DFT results

cubic perovskite AlBiO3 [Pm-3m, no. 221], P = 2.5 GPa / DFT-r2SCAN / atomic volume: 10.5 Å3/atom
Al4P3As [Amm2, no. 38] / PET-OMat-S (machine-learned potential) / isotropic shear modulus μ (Hill approximation): 44.66 GPa / Hill Young's modulus E_H: 112.7 GPa / Poisson's ratio (Voigt–Reuss–Hill average): 0.262 / empirical Vickers hardness estimate: 6.744 GPa / longitudinal wave velocity of the polycrystalline aggregate: 7.214 km s⁻¹ / isotropic aggregate V_S: 4.096 km s⁻¹
CrWN2 [R-3m, no. 166] / DFT-PBEsol (remark: not the ground state) / net magnetization: 0.68 μ_B/atom
Cs2Ge2Br3I3 [Pmmm, no. 47] / DFT-PBE / bulk modulus: 20 GPa
PbGa2O4 [Cc, no. 9], under biaxial strain of -0.75% in the (001) plane / PBE0@PBE / computed band-gap energy: 5.49 eV
MgSiO3 [C2/m, no. 12], uniaxial strain ∥ [010]: +0.75% / DFT-PBEsol / hole effective mass (harmonic mean over directions): 2.586 mₑ / E(ε) − E(0): 0.531 meV per atom / σ (uniaxial, tension positive): 2.233 GPa
PtPd4 [R-3m], +2% uniaxial strain along [0001] / PET-OMat-S (machine-learned potential) / atomic volume: 15.5 Å3/atom
AuCdSn2 [P-3m1, no. 164], under biaxial strain of +1.5% in the (10-10) plane / DFT-r2SCAN / electronic DOS in a window of about ±0.2 eV centered on the Fermi energy: 0.345 states/eV per atom
CoCd8In3 [P63mc, no. 186] / DFT-PBE / atomic volume: 23.4 Å3/atom
InHg3O2 [Pmma, no. 51] / MACE-MPA-0 (machine-learned potential) / formation energy per atom: -0.34 eV atom⁻¹
Mg18FeCo4Ni3 [Cm] / DFT-PBE / computed k-mesh bandgap (can be wider than the actual bandgap, values under 0.1 eV given as 0): 0.00 eV
InGa4As5 [Imm2, no. 44] / PET-OMat-S+D3(BJ) (machine-learned potential) / atomic volume: 24.0 Å3/atom
WGeSi [Fdd2] / MACE-MPA-0 (machine-learned potential) / bulk modulus: 259 GPa
InAlN2 [P3m1], +1.5% biaxial strain in the (0001) plane / GW (G0W0@PBE) / computed band-gap energy: 1.54 eV; vs observed: Al0.5In0.5N (alloy, wurtzite, P63mc): optical gap 2.56 eV (film, sputtered on sapphire, degenerate n-type 10^20-10^21 cm-3, Burstein-Moss shifted)
cubic perovskite CsPbBr3, +4.5% shear deformation between [110] and [001] / HSE06@PBE / computed band-gap energy: 1.91 eV
KSr2AsF2 [P-6m2, no. 187], P = 2 GPa / DFT-PBEsol / computed band-gap energy: 0.00 eV